Simulation summary

La2Pt4Zn3Ge (P-4m2, #115) was studied in r2SCAN, where its mean Bader basin volume (La) equals 21.3 Å³, its mean Bader basin volume (Pt) equals 24.1 Å³, its mean Bader basin volume (Zn) equals 13.1 Å³ and its mean Bader basin volume (Ge) equals 16.4 Å³.
SrIrGa (C2/m, #12) was studied in r2SCAN, where its states at Fermi level with spin-orbit coupling equals 0.71 per eV per atom.
Rb4SbBr (C2/c, #15) was studied in r2SCAN+rVV10, where its energy above hull equals 66 meV/atom, its cohesive energy equals 2.21 eV/atom, its density equals 2.84 g/cm³ and its formation energy with spin-orbit coupling equals -0.940 eV/atom.
C5H2AgN5 (Pna21) was studied in r2SCAN+rVV10 shifted to the HSE06 gap, where its refractive index at 589 nm (along a) equals 1.89, its refractive index at 589 nm (along b) equals 2.29 and its refractive index at 589 nm (along c) equals 2.18.
The 119Sn nuclear gamma resonance (NGR) spectrum of LaPd4In2Sn (R-3m, #166) was studied in r2SCAN, where its isomer shift against CaSnO3 or SnO2 (Sn) equals 1.65 mm/s, its quadrupole splitting (Sn) equals -0.37 mm/s, its field gradient Vzz (Sn) equals 4.47 ×10²¹ V/m² and its field gradient's asymmetry (Sn) equals 0.00.
HfNb5 (Cmmm) was studied in r2SCAN, where its nearest neighbours (Nb–Nb) equals 2.78 Å and its nearest neighbours (Hf–Nb) equals 2.92 Å.
Within r2SCAN+rVV10, NpO2Br (P21/m) is found to have a hole density of states mass of 12 m_e, an effective density of valence states at 300 K of 1e+21 per cm³ and a distance to the next valence band of its spin of 0.00 eV.
Zr2Pt9Zn (P4/mmm) was studied in r2SCAN, where its plasma frequency equals 3.47 eV, its rms Fermi velocity equals 3.70 ×10⁵ m/s, its resistivity times mean free path equals 17.6 ×10⁻¹⁶ Ω m², its lowest plasma frequency equals 3.26 eV, its highest plasma frequency equals 3.56 eV and its resistivity times mean free path along best axis equals 16.3 ×10⁻¹⁶ Ω m².
Within r2SCAN+rVV10, FrK2As (Fm-3m, #225) is found to have a volume of 35.6 Å³ per atom.
Ag2BiScS4 (P2/m, #10) was studied in r2SCAN, where its bulk modulus equals 70 GPa.
YCu4Zn (F-43m) was studied in r2SCAN, where its states at the Fermi level per eV per atom of its element (Y 4d) equals 0.66, its states at the Fermi level per eV per atom of its element (Cu 3d) equals 0.11 and its states at the Fermi level per eV per atom of its element (Zn 3d) equals 0.004.
C13H11NOS (P21, #4) was studied in r2SCAN+rVV10 shifted to the HSE06 gap, where its refractive index at 589 nm (at 41° from c) equals 1.78, its refractive index at 589 nm (along b) equals 1.90 and its refractive index at 589 nm (at 35° from a) equals 1.95.
C16H13CuIN2P (P-1, #2) was studied in r2SCAN+rVV10, where its electron mass (at 5° from a) equals 2.9 m_e, its electron mass (at 22° from [01−1]) equals 13 m_e and its electron mass (at 24° from [011]) equals 20 m_e.
Within r2SCAN+rVV10, Rb2HI (R-3m, #166) is found to have a distance to the next valence band of 0.73 eV.
Hf2S (P63/mmc) was studied in HSE06, where its theoretical band gap equals 0.00 eV.
Rb3GdBr6 (C2, #5) was studied in r2SCAN+rVV10, where its mean Bader charge (Rb) equals 0.85 e, its mean Bader charge (Gd) equals 2.02 e and its mean Bader charge (Br) equals -0.76 e.